Computed values

MnOs4Co2Pd (space group I4/mmm) / PBEsol / lowest optical phonon at the zone centre (negative if imaginary) -156.1 cm⁻¹
Ca2GaO6Ta (space group I4/m) / PBEsol / lowest optical phonon at the zone centre (negative if imaginary) -129.0 cm⁻¹ / mean electronic relative permittivity 4.566 / long-wavelength refractive index (mean over directions) 2.137 / birefringence (extraordinary less ordinary index) 0.033
Co2MnPd2 (space group I4mm) / PET-OMat-S (machine-learned potential) / lowest optical phonon at the zone centre (negative if imaginary) 94.42 cm⁻¹
CaK2O7Ta2 (space group I4/mmm) / LDA / lowest optical phonon at the zone centre (negative if imaginary) -102.8 cm⁻¹
MnNi5Cu6 (space group Immm) / SevenNet-0 (machine-learned potential) / lowest optical phonon at the zone centre (negative if imaginary) 88.51 cm⁻¹
CoMo2Si2 (space group C2/m) / PET-OMat-S (machine-learned potential) / lowest optical phonon at the zone centre (negative if imaginary) 119.3 cm⁻¹
Al2CuYZn (space group I4mm) / PET-OMat-S (machine-learned potential) / lowest optical phonon at the zone centre (negative if imaginary) 112.8 cm⁻¹
PdIr2Si2 (space group P-3m1) / HSE06 / lowest optical phonon at the zone centre (negative if imaginary) 121.0 cm⁻¹
Hf2Ru9Sc (space group R-3m) / MACE-MPA-0 (machine-learned potential) / lowest optical phonon at the zone centre (negative if imaginary) -74.92 cm⁻¹
Ga2La (space group P6/mmm), biaxially strained by -1.2% in the (11-20) plane / PBEsol / lowest optical phonon at the zone centre (negative if imaginary) 52.85 cm⁻¹
HfZrV6N8 (space group Fmmm) / GFN1-xTB (tight binding) / lowest optical phonon at the zone centre (negative if imaginary) -130.8 cm⁻¹
Ga3Y (space group Pm-3m), lattice fixed to that of YPt3 / PET-OMAD-S (machine-learned potential) / lowest optical phonon at the zone centre (negative if imaginary) 111.0 cm⁻¹